DFT results

| compound | symmetry | functional | result | experiment |
|---|---|---|---|---|
| D03 Fe3Ni | - | r2SCAN | density 8.10 g/cm³; energy above competing phases 27 meV/atom; cohesive energy 4.70 eV/atom; states at Fermi level 0.69 per eV per atom | - |
| Li3Pt2 | R-3m, no. 166 | rev-vdW-DF2 | density 10.33 g/cm³; energy above competing phases 86 meV/atom; states at Fermi level 0.34 per eV per atom | - |
| TaO(AsO4) | P212121, no. 19 | r2SCAN | density 5.23 g/cm³; energy above competing phases -56 meV/atom; cohesive energy 5.80 eV/atom | - |
| CaGa2AlON3 | R3m, no. 160 | r2SCAN | density 4.66 g/cm³; cohesive energy 5.02 eV/atom | - |
| HgTaO3 | P41212, no. 92 | r2SCAN | density 9.58 g/cm³; energy above competing phases -19 meV/atom; cohesive energy 5.67 eV/atom | - |
| SrZnO2 | Cmcm, no. 63 | r2SCAN | density 5.58 g/cm³; energy above competing phases -8 meV/atom; cohesive energy 4.56 eV/atom | - |
| Hf2TiO6 | Pbcn | r2SCAN | density 8.10 g/cm³; energy above competing phases 23 meV/atom | - |
| Y3Au3Bi4 | I-43d, no. 220 | r2SCAN+rVV10 | density 11.05 g/cm³; energy above competing phases -8 meV/atom; cohesive energy 4.23 eV/atom | - |
| AcCd2Zn2 | I4/mmm, no. 139 | r2SCAN | density 8.25 g/cm³; cohesive energy 2.05 eV/atom; states at Fermi level 0.747 per eV per atom | - |
| Y6ZrN7 | R-3 | r2SCAN | density 6.05 g/cm³; energy above competing phases -2 meV/atom; cohesive energy 6.54 eV/atom; states at Fermi level 0.11 per eV per atom | - |
| Ti3Mo4C7 | P3m1, no. 156 | r2SCAN | density 7.07 g/cm³; energy above competing phases 77 meV/atom; cohesive energy 6.91 eV/atom; states at Fermi level 0.18 per eV per atom | - |
| Zn2BeO3 | Cmc21, no. 36 | r2SCAN | density 5.28 g/cm³; energy above competing phases 21 meV/atom; cohesive energy 4.61 eV/atom | - |
| LiIrTe | P63/mmc, no. 194 | r2SCAN+rVV10 | density 11.23 g/cm³; energy above competing phases 686 meV/atom; cohesive energy 3.90 eV/atom; states at Fermi level 0.60 per eV per atom | - |
| Li4Al2Ti5Nb4O25 | P1 | r2SCAN | density 3.91 g/cm³; energy above competing phases 84 meV/atom; cohesive energy 6.32 eV/atom | - |
| CaAuAl | Pnma, no. 62 | r2SCAN | density 6.90 g/cm³; energy above competing phases -49 meV/atom; cohesive energy 3.78 eV/atom; states at Fermi level 0.35 per eV per atom | - |
| Na2InGaSn4 | P21 | r2SCAN+rVV10 | density 5.23 g/cm³; energy above competing phases 8 meV/atom; cohesive energy 2.93 eV/atom | - |
| Mn4Co3Ni | Im-3m, no. 229 | r2SCAN | density 8.06 g/cm³; energy above competing phases 45 meV/atom; cohesive energy 4.15 eV/atom; states at Fermi level 0.68 per eV per atom | - |
| tetragonal perovskite TiSnO3 | P4mm, no. 99 | r2SCAN | density 5.37 g/cm³; energy above competing phases 94 meV/atom; cohesive energy 5.76 eV/atom | - |
| MgCd2ZnSb4 | P21, no. 4 | r2SCAN | density 5.96 g/cm³; energy above competing phases 32 meV/atom; cohesive energy 2.09 eV/atom | - |
| B2 TiRu | Pm-3m, no. 221 | r2SCAN | density 8.58 g/cm³; energy above competing phases -266 meV/atom; cohesive energy 6.33 eV/atom; states at Fermi level 0.23 per eV per atom | - |
| GaAlF6 | R-3, no. 148 | r2SCAN | density 3.94 g/cm³; energy above competing phases 4 meV/atom; cohesive energy 4.84 eV/atom | - |
| Sc3HfN4 | I4/mmm, no. 139 | r2SCAN | density 6.74 g/cm³; energy above competing phases -5 meV/atom; cohesive energy 6.88 eV/atom; states at Fermi level 0.15 per eV per atom | - |
| MAX-phase Zr2InN | - | r2SCAN | density 7.40 g/cm³; energy above competing phases -18 meV/atom; cohesive energy 5.87 eV/atom; states at Fermi level 0.40 per eV per atom | density 7.53 g/cm³ (hexagonal, X-ray density) |
| Ba2C12HF | P3m1, no. 156 | r2SCAN | density 3.72 g/cm³; energy above competing phases 33 meV/atom; cohesive energy 6.65 eV/atom; states at Fermi level 0.16 per eV per atom | - |
| CsHgCl3 | Pnma, no. 62 | r2SCAN | density 4.18 g/cm³; energy above competing phases 63 meV/atom; cohesive energy 2.39 eV/atom | - |
| Nb4VO5 | R-3m, no. 166 | r2SCAN+U | density 6.80 g/cm³; energy above competing phases 39 meV/atom; states at Fermi level 0.26 per eV per atom | - |
| MgCdIn2 | P4/mmm, no. 123 | r2SCAN+rVV10 | density 6.70 g/cm³; energy above competing phases 19 meV/atom; cohesive energy 2.17 eV/atom; states at Fermi level 0.38 per eV per atom | - |
| Ge2TeS | R3m, no. 160 | r2SCAN+rVV10 | density 5.33 g/cm³; cohesive energy 3.51 eV/atom | - |
| KLiO2 | P4/nmm | r2SCAN | density 2.52 g/cm³; cohesive energy 3.32 eV/atom | - |
| Cs2PbGe | I41/a, no. 88 | r2SCAN | density 5.18 g/cm³; energy above competing phases 8 meV/atom; cohesive energy 2.37 eV/atom | - |
| CdTe3 | C2/c, no. 15 | r2SCAN+rVV10 | density 5.99 g/cm³; cohesive energy 2.36 eV/atom | - |
| Hf3Ni3Sb4 | I-43d, no. 220 | r2SCAN | density 10.79 g/cm³; energy above competing phases 52 meV/atom; cohesive energy 4.93 eV/atom | - |